At the DFT (PBE) level, Tb<sub>4</sub>Nb<sub>2</sub>O<sub>11</sub> [#1] (remark: 4f levels left out) shows a theoretical VBM–CBM gap of 2.78 eV. At the DFT (r2SCAN) level, W<sub>4</sub>ReSi<sub>3</sub> [#140] shows a net spin moment of 0.00 μ_B/atom. According to r2SCAN+U, ZnMnSi<sub>2</sub>O<sub>6</sub> [#15] has a mean atomic volume of 11.5 Å3/atom. According to DFT (r2SCAN), Sn<sub>4</sub>SF<sub>6</sub> [#146] has an electronic part of the relative permittivity at the r²SCAN level of 4.62. At the DFT (r2SCAN) level, BaMnS<sub>2</sub> [#62] shows a net spin moment of 0.00 μ_B/atom. At the DFT (r2SCAN) level, Ca<sub>2</sub>LuRuO<sub>6</sub> [#14] shows a mass density of 6.04 g cm⁻³, a formation energy with respect to competing phases of -9 meV atom⁻¹ and a cohesive energy E<sub>c</sub> of 5.93 eV per atom. At the HSEsol level, PbICl (lead chloride iodide) [#62] shows a theoretical VBM–CBM gap of 3.38 eV. At the DFT (r2SCAN) level, LaRhNH [#47] shows a formation energy of -0.83 eV per atom.